ωB97M-V//ωB97X-D3(BJ) run on gas-phase ion-pair formation e⁻ + Te(SiMe3)F → TeF⁻ + SiMe3⁺ + e⁻ (remark: not checked against measurements) finished: thermochemical threshold Eth(0 K) = 6.81 eV
PBE0-D3(BJ)//ωB97X-D3(BJ) run on gas-phase dissociative ionization e⁻ + AlMe3(AsH3) → AlMe2(AsH3)⁺ + CH3 + 2 e⁻ (remark: not checked against measurements) finished: thermochemical threshold Eth(0 K) = 8.73 eV
ωB97M-V//ωB97X-D3(BJ) run on gas-phase dissociative electron attachment e⁻ + Al(CH2SiMe3)Cl2 → AlCl2⁻ + CH2SiMe3 (remark: not checked against measurements) finished: thermochemical threshold Eth(0 K) = 1.33 eV
r²SCAN-D4//ωB97X-D3(BJ) run on the gas-phase ion-pair formation e⁻ + GeCl2(OMe) → GeCl2⁻ + OCH3⁺ (rearranged) + e⁻ (remark: not checked against measurements) finished: thermochemical threshold Eth(0 K) = 7.61 eV